First-principles data

Formula; Symmetry; Case; Method; Remark; Result
cubic Mg₃Se₄Zn; P4̄3m, #215; -; PET-OMat-S (machine-learned potential); -; "shear modulus (VRH average) 18.57 GPa; Young's modulus (Voigt–Reuss–Hill average) 49.24 GPa; c11 62.61 GPa; c12 39.35 GPa; c44 25.42 GPa; ν_VRH 0.326"
monoclinic As₃BIn₄Sb₂; Cm, #8; -; DFT (r2SCAN); -; mean nearest-neighbor distance dNN(As) 2.447 Å
NiAu3; P4/mmm; -; DFT (r2SCAN); -; average volume per atom 16 Å^3/atom
rhombohedral GeSe₆SiSn₂; R3, #146; -; MACE-MPA-0 (machine-learned potential); -; "vt (polycrystal) 1.651 km/s; Debye temperature from elastic wave velocities 188.1 K"
tetragonal AgCdCuGeSe₄; I4̄, #82; -; hybrid DFT (HSE06); -; calculated band gap Eg 0.8 eV
tetragonal La₂MgZn; P4/mmm, #123; -; vdW-DF2; -; "electronic density of states near the Fermi level (within about 0.2 eV) 1.201 states/eV per atom; avg. Fermi velocity vF 2.703 10⁵ m/s; shear modulus (VRH average) 20.08 GPa; Young's modulus (Voigt–Reuss–Hill average) 50.93 GPa; c11 53.03 GPa; c12 29.56 GPa"
tetragonal Au₂CoIrSr₈; I4/mmm, #139; -; HSEsol; doubtful; average volume per atom 36 Å^3/atom
tetragonal CoRhZr₂; P4/mmm, #123; -; DFT-PBEsol; -; "electronic density of states near the Fermi level (within about 0.2 eV) 1.054 states/eV per atom; avg. Fermi velocity vF 3.881 10⁵ m/s; near-EF spin polarization -2.77 %; largest atomic spin magnetic moment 0.277 μB"
orthorhombic CV₃; Cmcm, #63; -; PET-OMat-S (machine-learned potential); -; lowest optical phonon frequency at Γ (imaginary shown as negative) 192.7 cm⁻¹
tetragonal Mo₅Pt₂W; P4̄m2, #115; -; optB88-vdW; doubtful; electronic density of states near the Fermi level (within about 0.2 eV) 1.027 states/eV per atom
trigonal La₃S₂Te; P3̄m1, #164; -; r2SCAN+SOC; -; average volume per atom 28 Å^3/atom
monoclinic BiCdF₈Sb; Cm, #8; in the MgBiSbF₈ lattice; r2SCAN+D3(BJ); without LO-TO splitting; highest optical phonon frequency at Γ 566 cm⁻¹
MgCd2ZnSe4; Pmm2; -; DFT-PBEsol; doubtful; "mean clamped-ion dielectric constant 6.783; average lattice thermal conductivity at 300 K 5.569 W/(m·K); average κL at 300 K (isotopically pure) 5.688 W/(m·K); mean long-wavelength refractive index 2.604"
MgWRh2; P4/mmm; -; DFT-PBEsol; -; "electronic density of states near the Fermi level (within about 0.2 eV) 0.625 states/eV per atom; avg. Fermi velocity vF 5.244 10⁵ m/s; shear modulus (VRH average) 102.7 GPa; Young's modulus (Voigt–Reuss–Hill average) 258.7 GPa; c11 367.2 GPa; c12 88.60 GPa"
tetragonal Ag₂AuTi; I4/mmm, #139; -; hybrid DFT (HSE06); doubtful: it relaxed to a cell whose proportions differ from the given one's by over 8%; ΔHf -0.1 eV per atom
rhombohedral GeNiSb; R3̄m, #166; -; PET-OMat-S (machine-learned potential); -; average volume per atom 20 Å^3/atom